## O_i in amorphous InGaZnO<sub>4</sub> with a low mass density of 5.24 g/cm³, site hosting a peroxide anion at net defect charge 0, cation–O distances 1.94 and 1.97 Å (both Ga) for one atom, 1.97 Å (Zn) and 2.34 Å (In) for the other
DD-PBE0 results
remark: a learned potential made the glass; not checked against measurements, and a related check on crystals missed; a single hole may be bound too weakly; one site in one model; includes a lasting rearrangement of the glass
effective correlation energy U: -0.20 eV